Simulation summary

W2Si3O12 (C2/c) by r²SCAN => net magnetization 0.0 μB/atom
NaB5C10N5 (Cm) by r²SCAN => theoretical density 2.16 g/cm3, decomposition energy ΔEd (compound minus competing phases) 25 meV per atom, cohesive energy Ec 6.92 eV atom⁻¹, density of states at the Fermi level 0.10 per eV per atom